Computed values

Compound & Space group & System & Theory & Remark & Result \\
\hline
RbNa2SbO4 & I-42m & +3% biaxial strain in the (001) plane, other dimensions held & GGA-PBEsol & - & strain energy 9.297 meV/atom; mean biaxial stress (tension positive) 2.891 GPa \\
Cs$_5$F$_4$Cl & C2/m & shear strain of +2.25% between the [100] and [010] directions & LDA & - & strain energy 1.041 meV/atom; τ 0.566 GPa \\
Li$_3$Sc$_3$Ag$_3$Al$_2$Ga & Imm2 & (001) in-plane biaxial strain of +1%, no out-of-plane cell relaxation & PET-MAD-S 1.6 (machine-learned potential) & - & strain energy 1.600 meV/atom; mean biaxial stress (tension positive) 1.475 GPa \\
V$_2$MoO$_8$ & Cmm2 & uniaxial strain ε = -1% along [100] & r²SCAN & - & strain energy 0.840 meV/atom; uniaxial stress (tension positive) -2.021 GPa \\
2H-AlN & - & uniaxial strain ε = -0.5% along [0001] & LDA & - & strain energy 0.259 meV/atom; uniaxial stress (tension positive) -1.638 GPa \\
SrCO3 & R3m & +1.5% uniaxial strain along [0001], other dimensions held & r²SCAN & - & strain energy 0.168 meV/atom; uniaxial stress (tension positive) 0.781 GPa \\
In$_2$Al$_2$PAs$_3$ & P$\bar{4}$m2 & (110)-plane biaxial strain: -1% & PET-MAD-S 1.6+D3(BJ) (machine-learned potential) & - & strain energy 1.347 meV/atom; mean biaxial stress (tension positive) -0.909 GPa \\
monoclinic AlNbO4 & C2/m & -1.5% uniaxial strain along [010] & GGA-PBEsol & - & strain energy 2.337 meV/atom; uniaxial stress (tension positive) -4.241 GPa \\
InAlN$_2$ & R$\bar{3}$m & (11$\bar{2}$0)-plane biaxial strain: +1.6% & LDA & - & strain energy 7.893 meV/atom; mean biaxial stress (tension positive) 7.436 GPa \\
L21 ScCo$_2$Sn & - & (001) in-plane biaxial strain of +3%, no out-of-plane cell relaxation & MS1 & doubtful & strain energy 18.45 meV/atom; mean biaxial stress (tension positive) 5.582 GPa \\
rutile GeO$_2$ & P4$_2$/mnm & uniaxial strain ε = -2% along [110] & LDA & - & strain energy 5.507 meV/atom; uniaxial stress (tension positive) -9.850 GPa \\
AlB$_2$N$_3$ & I$\bar{4}$m2 & (110)-plane biaxial strain: +0.75% & PBEsol+D3(BJ) & - & strain energy 1.447 meV/atom; mean biaxial stress (tension positive) 4.228 GPa \\
MgCdO$_2$ & R3m & (0001)-plane biaxial strain: +2.4% & GGA-PBEsol & - & strain energy 7.696 meV/atom; mean biaxial stress (tension positive) 3.748 GPa \\
1T-HfSe$_2$ & - & (0001)-plane biaxial strain: -1.2% & r²SCAN+D3(BJ)+SOC & - & strain energy 3.427 meV/atom; mean biaxial stress (tension positive) -1.853 GPa \\
wurtzite ZnO & P63mc & +2.4% biaxial strain in the (10-10) plane & r²SCAN & - & strain energy 8.205 meV/atom; mean biaxial stress (tension positive) 4.675 GPa \\
IrPt$_4$ & I4/m & uniaxial strain ε = +1% along [110] & MACE-MPA-0 (machine-learned potential) & - & strain energy 0.868 meV/atom; uniaxial stress (tension positive) 1.774 GPa \\